First-principles data

Fe5Co3 in I4/mmm, tetragonal by r²SCAN with spin–orbit coupling => magnetocrystalline anisotropy coefficient -0.20 MJ/m³
P63/mmc AuSn(10-11) on P213 RuSi(100) by r²SCAN+rVV10 with HSE06 band edges (remark: this method failed a lab check: a barrier's change between two metals on one substrate) => hole barrier height 0.23 eV
Ca3BN3 in P4/mmm, tetragonal by HSE06 with spin–orbit coupling => thermopower S (undoped, a direction, 600 K) -5 μV/K, intrinsic Scc(600 K) -1202 μV/K
CsPt(SO4)2 in P-1, at 300 K by DFT-r2SCAN => cutoff frequency for 90% of the phonon heat transport 379 1/cm
BaAuTe2 in I-42d, tetragonal by r²SCAN+rVV10 => principal EFG component Vzz at the Ba site -0.28 ×10²¹ V/m², principal EFG component Vzz at the Au site 14.1 ×10²¹ V/m², Au quadrupolar asymmetry parameter ηQ 0.00
V5Ir4Pd in P4/mmm by r²SCAN with spin–orbit coupling => magnetocrystalline anisotropy coefficient 0.47 MJ/m³, magnetic anisotropy energy (MAE) 0.20 meV per magnetic atom
Sr6TiO8 in Fm-3m, cubic, holes by HSE06 with spin–orbit coupling => S at carrier concentration 1e+18 cm⁻³ and T = 600 K 817 μV/K, S at carrier concentration 1e+19 cm⁻³ and T = 600 K 618 μV/K, S at carrier concentration 1e+20 cm⁻³ and T = 600 K 420 μV/K, S at carrier concentration 1e+21 cm⁻³ and T = 600 K 223 μV/K
orthorhombic distrontium silicide in Pnma, orthorhombic by r²SCAN with spin–orbit coupling (remark: The undoped crystal's own electrons and holes change the coefficient by 10 μV/K or more up to 10¹⁸ per cm³ at 600 K and up to 10¹⁹ at 900 K, and the second set's often at heavier doping and lower temperature too. Those values, of which some even have their sign reversed, hang on the gap, and on giving electrons and holes the same relaxation time. r2SCAN usually makes a gap too narrow) => thermopower S (undoped, a direction, 300 K) -157 μV/K, Seebeck coefficient along b at zero doping and T = 300 K -383 μV/K
SrIrSbO6 in P-31c, trigonal, 193Ir Mössbauer spectrum by DFT-r2SCAN => Ir Mössbauer ΔEQ -4.77 mm/s, principal EFG component Vzz at the Ir site -30.9 ×10²¹ V/m², Ir quadrupolar asymmetry parameter ηQ 0.00
ThBrCl in P3m1, trigonal by r²SCAN+rVV10 => Th 6d orbital occupancy per atom 2.6, Th 5f orbital occupancy per atom 0.5, barycentre of the filled part of the Th 5f band referenced to the valence band edge Ev -2.31 eV, Br 4p orbital occupancy per atom 5.1, barycentre of the filled part of the Br 4p band referenced to the valence band edge Ev -4.20 eV, Cl 3p orbital occupancy per atom 5.2
AgScSe2 (10-14) deposited on BiOF (001) by r²SCAN+rVV10 with HSE06 band edges (remark: this method missed its lab check) => barrier height for electrons going from BiOF to AgScSe2 0.52 eV
Sc3HfCo8 in R3m, rhombohedral by r²SCAN with spin–orbit coupling => magnetic anisotropy energy (MAE) 0.057 meV per magnetic atom, magnetocrystalline anisotropy field μ₀H_A 1.9 T
EuSi7N10 in Pc, monoclinic by r²SCAN+U => Curie temperature TC 0.44 K, magnetic ordering temperature in the mean-field approximation 0.61 K, paramagnetic Curie–Weiss temperature 0.61 K, energy width of the spin-wave spectrum 0.089 meV, spin stiffness D 0.27 meV Å², exchange stiffness coefficient 0.00 pJ/m
amorphous O0.6667Ti0.3333, platinum at an interstitial site (Pt_i), avg. over sites by DFT-HSE06 (remark: this method failed its lab check; a learned potential made the glass; the carrier often lies away from the defect) => (0/−) level relative to the valence band maximum 3.57 eV, (0/−) level's depth below the conduction band minimum 0.67 eV
inverse spinel cobalt ferrite in Imma, orthorhombic by revPBE => average volume per atom 10.6 Å^3/atom
CsEu2I5 in P21/c, monoclinic by r²SCAN+U => Curie temperature TC 1.6 K, magnetic ordering temperature in the mean-field approximation 2.8 K, paramagnetic Curie–Weiss temperature 2.8 K, energy width of the spin-wave spectrum 0.37 meV, spin stiffness D 0.55 meV Å², exchange stiffness coefficient 0.01 pJ/m
ZnMnWO6 in P42nm, tetragonal by r²SCAN with spin–orbit coupling => orbital moment of Mn for c-axis magnetisation -0.018 μ_B, m_orb(Mn) for M ∥ a -0.022 μ_B
bismuth manganese trioxide (BiMnO3) in P21/c, monoclinic by DFT-r2SCAN => Curie temperature TC 234 K, magnetic ordering temperature in the mean-field approximation 349 K, paramagnetic Curie–Weiss temperature 339 K, energy width of the spin-wave spectrum 90 meV, spin stiffness D 104 meV Å², exchange stiffness coefficient 2.7 pJ/m [experimental value: BiMnO3 (monoclinic distorted perovskite): Curie-Weiss temperature = 130 K (magnetic susceptibility); BiMnO3 (perovskite): Curie temperature = 105 K (bulk)]
Ti4MoCo3 in P4/mmm, tetragonal by DFT-r2SCAN => K/μ 2.23
Sr4SbPO in I4mm, tetragonal, electrons by HSE06 with spin–orbit coupling => maximum PF/τ at 900 K with a Seebeck coefficient of at least 100 μV/K in magnitude 13 ×10¹⁰ W/(m K² s)
Ag2Al2Te3S in C2 by r²SCAN+rVV10 => root-mean-square displacement of tellurium atoms along a at 298 K 0.128 angstrom, rms displacement u_rms of Te along [010] at T = 298 K 0.120 angstrom, square root of the c-axis mean-square displacement (MSD) of Te at 298 K 0.116 angstrom, root-mean-square displacement of sulfur atoms along a at 298 K 0.106 angstrom, rms displacement u_rms of S along [010] at T = 298 K 0.119 angstrom, square root of the c-axis mean-square displacement (MSD) of S at 298 K 0.120 angstrom
LaAuSb2 in P4/nmm, tetragonal by optB86b-vdW => stiffness matrix element C11 114 GPa, stiffness matrix element C12 51.2 GPa, stiffness matrix element C13 55.8 GPa, stiffness matrix element C33 87.4 GPa, stiffness matrix element C66 44.2 GPa
BaCaAg in I4mm, tetragonal by DFT-r2SCAN => magnetization M 0.03 μB per atom
Y8IrGa2 in C2/m, 193Ir Mössbauer spectrum by DFT-r2SCAN => Ir Mössbauer ΔEQ -0.58 mm/s, principal EFG component Vzz at the Ir site -3.72 ×10²¹ V/m², Ir quadrupolar asymmetry parameter ηQ 0.20
Ce3Ir2B2N3 in I4/mmm, tetragonal by DFT-r2SCAN => B NQCC (absolute value) 0.881 MHz, highest nuclear quadrupole resonance frequency of boron 0.441 MHz
4H-SiC covered by Al0.6Nb0.4O1.9 by r²SCAN with hybrid band edges (remark: a learned potential made the glass; this method failed a lab check: barrier for electrons) => electron injection barrier -0.054 eV
RhIrAl2 in P4/mmm, tetragonal by DFT-r2SCAN => principal EFG component Vzz at the Ir site 2.90 ×10²¹ V/m², Ir quadrupolar asymmetry parameter ηQ 0.00, Ir NQCC (absolute value) 57.3 MHz, highest nuclear quadrupole resonance frequency of iridium 28.6 MHz
PtVTe4 in P2/m, monoclinic by r²SCAN+rVV10 => principal EFG component Vzz at the Pt site -6.63 ×10²¹ V/m², Pt quadrupolar asymmetry parameter ηQ 0.60
Cs2InSb in Amm2 by r²SCAN+rVV10 shifted to the HSE06 gap => linear absorption coefficient (direct transitions, 589 nm) 14 per μm
RuSbAs in Pmn21, orthorhombic by HSE06 with spin–orbit coupling => thermopower S (undoped, a direction, 300 K) 41 μV/K, thermopower S (undoped, a direction, 600 K) -14 μV/K, thermopower S (undoped, a direction, 900 K) -46 μV/K, Seebeck coefficient along b at zero doping and T = 300 K 214 μV/K, Seebeck coefficient along b at zero doping and T = 600 K 85 μV/K, Seebeck coefficient along b at zero doping and T = 900 K 37 μV/K
NbPd3 (001)/NbAs (001) by r²SCAN+rVV10 (remark: the work of separation and contact potential missed their lab checks) => ideal work of separation 2.86 J/m², contact potential difference 0.38 eV
U2OsC2 in I4/mmm, tetragonal by DFT-r2SCAN => principal EFG component Vzz at the Os site -51.8 ×10²¹ V/m², Os quadrupolar asymmetry parameter ηQ 0.00, Os NQCC (absolute value) 1078 MHz, highest nuclear quadrupole resonance frequency of osmium 539 MHz, principal EFG component Vzz at the C site 0.09 ×10²¹ V/m²